α-O₄TeV, (001)-oriented surface, O-terminated, with OTe beneath / r2SCAN+U / surface relaxation Δz of the outer O atoms (relative to the slab center, outward positive): -0.03 Å
CaAl2Ge2 (P-3m1), (10-11) surface, ending in Al over Ge / r2SCAN / surface relaxation Δz of the outer Al atoms (relative to the slab center, outward positive): -0.34 Å
Cs₂GeLi₂O₄ (P1̄), (001)-oriented surface, Cs-terminated, with O beneath / r2SCAN / surface relaxation Δz of the outer Cs atoms (relative to the slab center, outward positive): -0.18 Å
Fe₂Ni (Cmcm), (001)-oriented surface, Fe₂Ni-terminated, with Fe₂Ni beneath / r2SCAN / surface relaxation Δz of the outer Fe atoms (relative to the slab center, outward positive): 0.03 Å / surface relaxation Δz of the outer Ni atoms (relative to the slab center, outward positive): -0.12 Å